HSE06 on r²SCAN geometries run on amorphous In-Zn-O with In:Zn = 1:5, O atom (bonded to 4 Zn; 2.99 Å from the defect) at an O vacancy (charge 0; the missing O was bonded to 1 In and 3 Zn; nearest metals Zn at 1.5 Å, Zn at 2.0 Å, Zn at 2.4 Å, In at 2.5 Å and Zn at 3.1 Å) (remark: such values missed their lab check; a learned potential made the glass) finished: ¹⁷O quadrupolar coupling constant C_Q = 1.39 MHz
optB88-vdW//rev-vdW-DF2 run on dissociation of adsorbed SiClN(CH3)2 into adsorbed N(CH3)2 and SiCl on Ni/Si-terminated NiSi(010) (lattice parameters b < a < c) (remark: the same calculation in rev-vdW-DF2 missed its lab check) finished: activation energy from the adsorbed reactant = 0.31 eV